Calculated properties

Calculations on a V_Ge center in the near-interface region of SiO2-on-Si0.75Ge0.25(110) with Si0.75Ge0.25 strained in plane to Si (distance from interface 2 into Si0.75Ge0.25 = 2.6 Å, 4 bonds to Si) with HSE06 (remark: one site in one model; includes a wider rearrangement of the stack; the defect moves or rebonds away from this site; not converged with the cell's size; this method missed its lab check) yield an energy of the 0/-1 transition level relative to the valence-band edge of Si0.75Ge0.25 of 0.66 eV, a (0/-1) charge transition level below the CBM of Si0.75Ge0.25 of 0.24 eV, a (0/-1) charge transition level above the VBM of amorphous SiO2 of 4.52 eV and an E_C − E_t (0/-1, a-SiO2) of 2.95 eV.